Simulation summary

| Formula | Symmetry | Theory | Result |
|---|---|---|---|
| YMg<sub>14</sub>Mn | Amm2, no. 38 | r²SCAN | mean Bader basin volume (Y) 22.1 Å³; mean Bader basin volume (Mg) 20.3 Å³; mean Bader basin volume (Mn) 51.6 Å³ |
| RuIr<sub>6</sub>Cu | P4/mmm, no. 123 | r²SCAN | mean Bader basin volume (Ru) 12.2 Å³; mean Bader basin volume (Ir) 14.9 Å³; mean Bader basin volume (Cu) 9.6 Å³ |
| YAu<sub>3</sub>Zn<sub>2</sub> | P6<sub>3</sub>/mmc, no. 194 | r²SCAN | mean Bader basin volume (Y) 15.1 Å³; mean Bader basin volume (Au) 22.9 Å³; mean Bader basin volume (Zn) 13.7 Å³ |
| Zr<sub>2</sub>Ga | I4/mcm, no. 140 | r²SCAN | mean Bader basin volume (Zr) 19.3 Å³; mean Bader basin volume (Ga) 22.4 Å³ |
| BaSr2Pd | Pnna | r²SCAN | mean Bader basin volume (Ba) 43.8 Å³; mean Bader basin volume (Sr) 45.2 Å³; mean Bader basin volume (Pd) 51.9 Å³ |
| Y4Pt3Ag | Pm | r²SCAN | mean Bader basin volume (Y) 15.7 Å³; mean Bader basin volume (Pt) 30.4 Å³; mean Bader basin volume (Ag) 26.7 Å³ |
| Sr<sub>3</sub>Ir<sub>4</sub>Ga<sub>4</sub> | I-43m, no. 217 | r²SCAN | mean Bader basin volume (Sr) 19.1 Å³; mean Bader basin volume (Ir) 25.1 Å³; mean Bader basin volume (Ga) 18.8 Å³ |
| CaC2-type GdC<sub>2</sub> | - | r²SCAN | mean Bader basin volume (Gd) 15.8 Å³; mean Bader basin volume (C) 13.8 Å³ |
| K<sub>2</sub>S<sub>2</sub>O<sub>5</sub> | P2<sub>1</sub>/m, no. 11 | r²SCAN | mean Bader basin volume (K) 20.1 Å³; mean Bader basin volume (S) 11.5 Å³; mean Bader basin volume (O) 18.8 Å³ |
| La<sub>4</sub>Co<sub>2</sub>Sn<sub>5</sub> | C2/m, no. 12 | r²SCAN | mean Bader basin volume (La) 25.2 Å³; mean Bader basin volume (Co) 16.9 Å³; mean Bader basin volume (Sn) 32.1 Å³ |
| Ca<sub>2</sub>MgAg | Amm2, no. 38 | r²SCAN | mean Bader basin volume (Ca) 18.3 Å³; mean Bader basin volume (Mg) 33.1 Å³; mean Bader basin volume (Ag) 49.5 Å³ |
| Ba<sub>6</sub>RhPdAu | P-31c, no. 163 | r²SCAN | mean Bader basin volume (Ba) 42.9 Å³; mean Bader basin volume (Rh) 44.1 Å³; mean Bader basin volume (Pd) 44.1 Å³; mean Bader basin volume (Au) 53.3 Å³ |
| ZrAu<sub>6</sub>Ga | C2/m, no. 12 | r²SCAN | mean Bader basin volume (Zr) 12.8 Å³; mean Bader basin volume (Au) 19.3 Å³; mean Bader basin volume (Ga) 13.2 Å³ |
| LaMnRuSi<sub>2</sub> | I-4m2, no. 119 | r²SCAN | mean Bader basin volume (La) 20.6 Å³; mean Bader basin volume (Mn) 12.9 Å³; mean Bader basin volume (Ru) 20.0 Å³; mean Bader basin volume (Si) 17.7 Å³ |
| beta-ZrF<sub>4</sub> | - | r²SCAN | mean Bader basin volume (Zr) 9.3 Å³; mean Bader basin volume (F) 12.7 Å³ |
| C<sub>9</sub>H<sub>10</sub>AgNO<sub>2</sub> | P2<sub>1</sub>, no. 4 | r²SCAN+rVV10 | mean Bader basin volume (Ag) 24.0 Å³; mean Bader basin volume (C) 9.5 Å³; mean Bader basin volume (O) 16.1 Å³; mean Bader basin volume (N) 12.2 Å³; mean Bader basin volume (H) 5.6 Å³ |